- the reaction Rh(acac)(cod)* → Rh(cyclo[CH2CH2CHCHCH2CHCHCH])(acac)* + H* on Rh(211) precovered with 5.6 CH3 per nm², 1.78 nm² cell, acac: acetylacetonate, cod: 1,5-cyclooctadiene: rev-vdW-DF2 C-H bond length in the transition state (breaking bond) 1.55 Å, abs(ν_imag) at the TS, rigid slab 866 cm-1, q_Bader(ads) at the TS -0.36 e, ZPE correction to the forward barrier -0.14 eV
- PdSi (Pnma), free-standing 0.17 nm thick (010) film, 1 atomic layer, 300 K, current along [100]: DFT (r2SCAN) (remark: not checked against measurements; as cut, the layer is separate chains rather than a bonded sheet; partly reconstructed from the ideal cut) ballistic conductance per width G/W at -0.2 eV relative to the Fermi level 2.56 G₀/nm, ballistic conductance per width G/W at -0.1 eV relative to the Fermi level 2.26 G₀/nm, ballistic conductance per width G/W at +0.1 eV relative to the Fermi level 1.30 G₀/nm, ballistic conductance per width G/W at +0.2 eV relative to the Fermi level 1.18 G₀/nm
- bare β-Ga2O3(010), ordered monolayer of the phosphonic acid C4H11O3P (R-PO(OH)2 → RPO3H* + H*, R = butyl, H* on a surface anion): rev-vdW-DF2 (remark: not checked against measurements; the uncoated surface has a lower, rebuilt form; a small difference, which magnifies errors; at one density or more, protons moved, so the layer isn't quite the equation's product; at one density or more, includes a rearrangement of the surface) incremental reaction energy per added molecule (1.46 → 2.91 nm⁻², negative if exothermic) -3.5 eV, incremental reaction energy per added molecule (2.91 → 4.37 nm⁻², negative if exothermic) -2.5 eV
- H-terminated Si(100)-(2×1) (one H per dimer atom), band of the rock of CH3 bonded to Si (mixed with the antisymmetric Si-C stretch of CH3 bonded to Si; the 3rd highest in wavenumber of 3 such; 2 modes per cell) at the reacting site after the step Si-H* + SiMe3Cl → Si-SiMe3* + HCl, simulation cell of 1.2 nm²: DFT-PBEsol (remark: not checked against measurements; the product may have lower forms; rough, from few k-points) absolute IR intensity A per cell (E ∥ surface, both directions summed) 9.7 km/mol